Calculated properties

At the DFT (r2SCAN) level, MgAl2GeC3 in #62 shows a formation energy per atom of 0.04 eV per atom. At the DFT (PBEsol) level, MgVMo3N6 in #182 shows a formation energy per atom of -0.85 eV per atom. At the DFT (r2SCAN) level, ReMn2GeC in #123 shows a formation energy per atom of 0.09 eV per atom. According to DFT (r2SCAN), NiTi2S4 in #12 has a formation energy per atom of -1.33 eV per atom. At the r2SCAN+U level, LiCoBr2F in #38 shows a formation energy per atom of -1.44 eV per atom. According to DFT (r2SCAN), ErFeZn2 in #35 has a formation energy per atom of -0.28 eV per atom. At the DFT (r2SCAN) level, K8Os3TaNb4O24 in #123 shows a formation energy per atom of -2.30 eV per atom. According to hybrid DFT (HSE06), K6PbMgSc4S12 in #2 has a formation energy per atom of -1.61 eV per atom. According to r2SCAN+rVV10, Ni2Se3 in Pmmn has a formation energy per atom of -0.25 eV per atom. At the DFT (r2SCAN) level, SrZnAl2S5 in #18 shows a formation energy per atom of -1.48 eV per atom. According to DFT (r2SCAN), SrSc2O2 in #139 has a formation energy per atom of -2.46 eV per atom. According to DFT (r2SCAN), Cr3CoB2 in Fmm2 (no spin) has a formation energy per atom of -0.19 eV per atom. According to DFT (r2SCAN), BaO in R3c has a formation energy per atom of -2.60 eV per atom. When BaO (cubic, Fm-3m) is measured, the formation enthalpy is -558.1 kJ/mol (293 K). At the DFT (r2SCAN) level, Mg2CoCu3 in #215 shows a formation energy per atom of -0.06 eV per atom. According to r2SCAN+U, Mn4O5(OH)3 in P1 has a formation energy per atom of -1.70 eV per atom. At the r2SCAN+rVV10 level, SrGePN3 in #33 shows a formation energy per atom of -0.85 eV per atom.